First-principles data

Nb2La2SrO9 [I4/mmm] by vdW-DF-C09 (remark: doubtful: it includes the strain energy of another functional's geometry) -> formation energy -3.46 eV/atom
CSe2 [C2/c] by r2SCAN+D3(BJ) -> mean atomic volume 29.5 A^3/atom